Simulation summary

Task: estimate the LDA result for monoclinic CdLiRbO2 (C2/m) (+2% (001) biaxial strain).
Answer: calculated Eg^dir 1.221 eV